{"compound": "ordered ScIn0.5Ga0.5O3", "space_group": "P-3m1", "method": "r2SCAN", "calculated electronic band gap [eV]": 2.7}